reaction Ru(chd)(CO)3* → Ru(CO)3* + chd* on Ru(0001), chd: 1,3-cyclohexadiene by harmonic transition-state theory on rev-vdW-DF2 (remark: this method missed its lab check on barriers; only an estimate, as no saddle converged) => log10 of the forward rate constant in s⁻¹ at 200 °C -2.1, log10 of the forward rate constant in s⁻¹ at 300 °C 0.7, log10 of the forward rate constant in s⁻¹ at 400 °C 2.6, log10 of the reverse rate coefficient in s⁻¹ per surface site at 300 °C, for unit coverages of the reacting species -6.1, log₁₀ of the surface reaction probability per collision from the gas phase at 300 °C 0.0
Mo(CO)6* → Mo(CO)5* + CO* on Mo(110) with 9.1 CO/nm² preadsorbed, 1.75 nm² cell by harmonic transition-state theory on optB88-vdW//rev-vdW-DF2 (remark: the same calculation in rev-vdW-DF2 missed its lab check on clean surfaces' barriers; may be too fast, as any rise to the separated fragments isn't counted) => log10 of the forward rate constant in s⁻¹ at 200 °C 6.8, log10 of the forward rate constant in s⁻¹ at 300 °C 7.9, log10 of the forward rate constant in s⁻¹ at 400 °C 8.7, base-10 logarithm of the reaction probability per incident gas molecule at 300 °C, if not blocked by the layer 0.0
N₂(a) → 2 N(a) over Rh(111) predosed with O to 9.9 atoms/nm², in-plane cell area 1.01 nm² by harmonic transition-state theory on RPBE//rev-vdW-DF2 (remark: the barrier may be too high, as the path starts above the reactants' lowest state; the layer rearranges into a higher form than its reference, and a lower one may exist; the search may have missed a lower arrangement of the layer) => log10 of the forward rate constant in s⁻¹ at 200 °C -38.2, log10 of the forward rate constant in s⁻¹ at 300 °C -30.0, log10 of the forward rate constant in s⁻¹ at 400 °C -24.2, base-10 logarithm of the reaction probability per incident gas molecule at 300 °C, if not blocked by the layer -43.8